Calculated properties

| crystal | symmetry | functional | remark | harmonic mean of the directional hole effective masses [m_e] |
|---|---|---|---|---|
| LiZnNO4 | I-4 | r2SCAN | doubtful | 3.421 |